Simulation summary

[DD-PBE0 on HSE06 geometries] monoclinic HfO2, lithium interstitial defect complexed with a nitrogen-for-oxygen substitution (Li_i–N_O), charge -1, spin 1/2, on the O site with 4 Hf at a mean 2.20 Å, about C1 symmetry, nucleus: Hf with 6 O at 2.07 to 2.30 Å, 1 N at 2.16 Å and 1 Li at 2.68 Å, 3.34 Å from the atom with the most spin (remark: hardly checked against measurements for such a metal; this charge is never the stable one; the orbital term is left out, and may be large; the isotropic part lacks core polarization): isotropic ¹⁷⁷Hf hyperfine coupling a = -9.32 MHz, axial ¹⁷⁷Hf hyperfine coupling b (A∥ = a + 2b) = 4.87 MHz